DFT results

4H-SiC in P6<sub>3</sub>mc, hexagonal, Fe substituting for Si (FeSi), 4H, Si(h) site, charge state -1, 5 unpaired electrons, free-carrier scattering neglected, defect concentration 1×10²⁰ cm⁻³, directionally averaged | HSE06 (partly with r2SCAN force constants) + T-matrix and Boltzmann transport (remark: the same calculation in r2SCAN missed its lab check on dopants that give free carriers; the defect's scattering is probably a little low; leaves out scattering by the defect's spin or reorientation) | κ<sub>ph</sub> at T = 200 K: 432 W/m·K | κ<sub>ph</sub> at T = 400 K: 172 W/m·K | κ<sub>ph</sub> at T = 600 K: 114 W/m·K